First-principles data

At the PET-MAD-S 1.6 (machine-learned potential) level, MgCN2 in R-3m (-3% uniaxial strain along [11-20]) shows a strain energy E_s of 4.008 meV per atom and an axial stress under uniaxial loading (tensile positive) of -4.088 GPa.

At the DFT-LDA level, SrCaMgAsSb in Cmc2_1, #36 (remark: doubtful) shows an orientationally averaged effective hole mass (harmonic average) of 0.334 mₑ.

At the r2SCAN meta-GGA level, Cd6S5Te in Cm shows an orientationally averaged effective hole mass (harmonic average) of 0.345 mₑ.

At the PET-MAD-S 1.6 (machine-learned potential) level, ZnY2Sc in P4/mmm, #123 shows a heat of formation of -0.2 eV atom⁻¹.

According to GGA-PBEsol, Ac4N2O3 in C2/m, #12 (remark: without LO-TO splitting) has a highest optical phonon frequency at Γ of 537 1/cm.

At the AM05 level, Si3C in Pmn2_1, #31 (-0.5% (100) biaxial strain) shows a volume per atom of 15 Å³ per atom.

According to r2SCAN meta-GGA, cesium lead triiodide in Cmcm, #63 has a cell parameter a of 4.781 Å, a cell length b of 15.84 Å, a lattice constant c of 12.40 Å, a theoretical density of 5.096 g cm⁻³ and a mean NN distance of 3.374 Å.

According to GGA-PBEsol, CdZn3SeTe3 in Amm2 (-0.5% biaxial strain in the (010) plane) (remark: doubtful) has an average ε_∞ of 8.787 and a long-wavelength index of refraction (isotropic average) of 2.964.